Ge(100)-(2×1)-H with H–Ge–Ge–H dimers, after uptake of 1.6 O per nm², reaction O(g) → O(surface), 1.28 nm² surface cell | r2SCAN+rVV10 (remark: this method missed its lab check on metals; a rebuilt layer, which a real surface needn't reach) | mean reaction energy between zero coverage and this coverage -5.46 eV
F-covered Pd(111) at a coverage of 22.9 F atoms/nm², starting from the clean surface, reaction 1/2 F2(g) → F(surface), 0.79 nm² surface cell | r2SCAN+rVV10 (remark: this method missed its lab check; a rebuilt layer, which a real surface needn't reach; r2SCAN+rVV10's magnetism here may be an artefact) | mean reaction energy between zero coverage and this coverage -2.15 eV | average reaction energy from 15.3 per nm² to this coverage -1.98 eV
I-covered Ru(101̄0) at a coverage of 13.1 I atoms/nm², starting from the clean surface, reaction HI(g) → I(surface) + 1/2 H2(g), 0.92 nm² surface cell | r2SCAN+rVV10 (remark: this method missed its lab check; a rebuilt layer, which a real surface needn't reach; its electronic state is in doubt; r2SCAN+rVV10's magnetism here may be an artefact) | mean reaction energy between zero coverage and this coverage -1.31 eV
initially unpassivated cubic TaN(100) with fluorine adsorbed to an areal density of 15.6 atoms/nm², reaction 1/2 F2(g) → F(surface), 0.77 nm² surface cell | RPBE//r2SCAN+rVV10 (remark: not checked against measurements; a rebuilt layer, which a real surface needn't reach; r2SCAN+rVV10's magnetism here may be an artefact; the slab may be too thin; the starting surface has a lower form) | mean reaction energy between zero coverage and this coverage -4.25 eV | average reaction energy from 10.4 per nm² to this coverage -4.55 eV
diamond(100)-(2×1), with one H on each dimer atom, after replacing 11.9 H per nm² by Br, reaction H(surface) + 1/2 Br2(g) → Br(surface) + 1/2 H2(g), 1.01 nm² cell | r2SCAN+rVV10 (remark: this method missed its lab check on metals; a rebuilt layer, which a real surface needn't reach) | mean reaction energy between zero coverage and this coverage 1.24 eV
rearranged form of bare C54-TiSi₂(001), after adsorbing 5.1 I per nm², reaction I(g) → I(surface), 1.57 nm² surface cell | r2SCAN+rVV10 (remark: not checked against measurements; a rebuilt layer, which a real surface needn't reach) | mean reaction energy between zero coverage and this coverage -3.14 eV
bromine-modified α-Al₂O₃(11̄02) (6.6 O/nm² of the bare surface replaced, each by 2 Br), reaction O(surface) + 2 HBr(g) → 2 Br(surface) + H2O(g), 1.22 nm² surface cell | r2SCAN+rVV10 (remark: not checked against measurements; a rebuilt layer, which a real surface needn't reach) | mean reaction energy between zero coverage and this coverage -0.41 eV | average reaction energy from 4.1 per nm² to this coverage 0.59 eV
Cl-covered Au(111) at a coverage of 3.4 Cl atoms/nm², starting from the clean surface, reaction Cl(g) → Cl(surface), 0.87 nm² surface cell | rev-vdW-DF2//r2SCAN+rVV10 (remark: r2SCAN+rVV10 missed its lab check) | mean reaction energy between zero coverage and this coverage -2.44 eV